## InGaZnO4 in the amorphous state, Zn atom (neighbours O at 1.90, 1.91 and 2.03 Å; H at 1.80 Å; nearest metal Ga at 3.07 Å; 1.8 Å from the defect) at an O vacancy holding one H (charge +1; as H on metal; the missing O was bonded to 1 In, 1 Ga and 1 Zn; nearest metals Zn at 1.9 Å, Ga at 2.0 Å, In at 2.2 Å, Ga at 2.6 Å and Ga at 2.9 Å)
DFT (r2SCAN) results
remark: not checked against measurements; a learned potential made the glass; without the cell's charged background, about 0.2 eV higher per unit of positive charge; with the core hole its sign may differ
initial-state Zn 1s binding-energy shift (relative to its element's mean in the defect-free film): 0.56 eV
initial-state Zn 1s binding-energy shift (relative to the same atom without the defect): 0.81 eV

## t-ZrO2 (space group P42/nmc) with 3.12% Si on cation sites and 1.56% uncompensated V_O per O site, no applied stress, one SQS realization with cell contents Zr31SiO63
r2SCAN+rVV10 results
volume per cation site: 33.32 Å³